Simulation summary

When Zn4SSe2Te (#25) is calculated with HISS, the V/N is 23.2 Å³/atom.

When CdTlAsSe (#160) is calculated with WC, the V/N is 29.2 Å³/atom.

When MnCuPt8 intermetallic (#83) is calculated with PBEsol+DMFT (remark: not the ground state), the long-time d-shell moment in the paramagnet (maximum over sites) is 3.926 μ_B and the highest instantaneous on-site magnetic moment of the d electrons is 4.034 μ_B.

We ran r²SCAN+SOC on potassium gold bromide (K5AuBr4) (#12) (remark: doubtful: it includes the strain energy of another functional's geometry) and found that its formation energy per atom is -1.69 eV atom⁻¹.